DFT results

formula & space group & functional & modulus of rigidity (G) [GPa] & elastic modulus (E) [GPa] \\
\hline
Cr2CuTe4 & Fd-3m, no. 227 & r2SCAN meta-GGA & 23 & 61 \\
O5V4 & I4/m, no. 87 & r2SCAN meta-GGA & 100 & 255 \\
AuS & C2/m, no. 12 & r2SCAN meta-GGA & 10 & 27 \\
YbRuSi3 & I4mm & r2SCAN meta-GGA & 29 & 81 \\
mullite-type Bi2Ga4O9 & - & r2SCAN meta-GGA & 57 & 145 \\
Fe3Y & R-3m, no. 166 & r2SCAN meta-GGA & 55 & 142 \\
GeSnTe2 & Cc, no. 9 & r2SCAN meta-GGA & 19 & 48 \\
Br3Cl4Nb3Te & P3m1, no. 156 & r²SCAN+rVV10 & 16 & 39 \\